| Compound | Space group | Case | Functional | Remark | Result | measured |
|---|---|---|---|---|---|---|
| TiTe2 | Fd-3m, #227 | - | r²SCAN | - | density of states within about 0.4 eV of the Fermi level 0.446 states/eV per atom | - |
| HgZnS2 | Pmn2_1, #31 | - | PBEsol | - | lowest optical phonon at the zone centre (negative if imaginary) 25.61 cm⁻¹; mean lattice thermal conductivity at 300 K 2.125 W/(m K) | - |
| MgOBr | C2/m, #12 | - | ωB97X | - | calculated smallest direct gap 9.893 eV | - |
| Sr4Br3Cl5 | Pm, #6 | - | r2SCAN+D3(BJ) | - | volume 31.4 Å³ per atom | - |
| Cd3HgZn2Te6 | Cm, #8 | - | HSE06 | - | volume 33.1 Å³ per atom | - |
| Zn2OS | Pmmn, #59 | - | LDA | - | hole mass (harmonic mean over directions) 0.536 m_e; highest zone-centre vibration of the computed cell 535.0 cm⁻¹ | - |
| TaFePtPd | I-4m2, #119 | -2% biaxial strain in the (001) plane | PET-OMat-S (machine-learned potential) | without LO-TO splitting | top optical phonon 187 cm⁻¹ | - |
| CsCl-type CaO | - | - | HSE06 | - | calculated smallest direct gap 4.766 eV | CaO (phase not stated): smallest direct gap = 6.88 eV (2 K, at X) |
| MgNbNi2 | P4/mmm, #123 | - | AM05 | - | calculated band gap 0.00 eV | - |
| W2GaP | P4mm, #99 | - | PBEsol | - | elastic constant C13 130.1 GPa; elastic constant C33 237.1 GPa; elastic constant C44 173.3 GPa; Poisson's ratio (Hill average) 0.202; longitudinal speed of sound in a polycrystal 5.337 km/s; transverse speed of sound in a polycrystal 3.261 km/s | - |
| RbTaSI4 | C2, #5 | - | r2SCAN+D3(BJ)+SOC | - | energy of formation -1.20 eV per atom | - |
| Ga5AsSb4 | I-4m2, #119 | - | PET-MAD-S 1.6 (machine-learned potential) | - | elastic constant C44 41.51 GPa; Poisson's ratio (Hill average) 0.244; Vickers hardness (empirical estimate) 4.819 GPa; longitudinal speed of sound in a polycrystal 4.148 km/s; transverse speed of sound in a polycrystal 2.415 km/s; elastic Debye temperature 263.8 K | - |
| YInGa2N4 | P3m1, #156 | - | WC | - | calculated smallest direct gap 0.755 eV | - |
| GaAl3AsBi3 | P3m1, #156 | - | PBEsol | without LO-TO splitting | top optical phonon 335 cm⁻¹ | - |
| InAlBAs3 | Cm, #8 | - | AM05 | - | hole mass (harmonic mean over directions) 0.126 m_e | - |
| YPd2Al | P6_3/mmc, #194 | +2.25% shear strain between [11-20] and [1-100] | PET-OMAD-S (machine-learned potential) | - | energy relative to the unstrained cell 1.103 meV/atom; shear stress 0.862 GPa | - |
| In2Ga4P3Bi3 | P3m1, #156 | - | PET-OMat-S (machine-learned potential) | - | bulk modulus 43 GPa | - |
| Rb2LiBi | Cmcm, #63 | +2% biaxial strain in the (001) plane | vdW-DF-C09 | without LO-TO splitting | top optical phonon 402 cm⁻¹ | - |
| ScInNb2S8 | P2 | - | r²SCAN | doubtful | mean electron mass 0.77 electron masses | - |
| tetragonal YNbO4 | I41/a | - | PBEsol | without LO-TO splitting | top optical phonon 786 cm⁻¹ | YNbO4 (M fergusonite (monoclinic), C2/c): highest zone-centre phonon = 815 cm⁻¹ (powder, Raman-active modes only, Raman spectroscopy) |
| Mg4SSe3 | Pm-3m | -0.5% uniaxial strain along [001] | PBEsol | - | calculated smallest direct gap 1.884 eV | - |
| BaSr3Zn4In4 | Pm | - | PBEsol | - | volume 26.3 Å³ per atom | - |
| CsLiZnF6 | P312, #149 | +3% shear strain between [11-20] and [1-100] | r2SCAN+SOC | - | density of states within about 0.2 eV of the Fermi level 1.104 states/eV per atom; energy relative to the unstrained cell 0.364 meV/atom; shear stress 0.255 GPa | - |
| Sr5CaO6 | C2/m | - | PBEsol0 | - | calculated band gap 5.46 eV | - |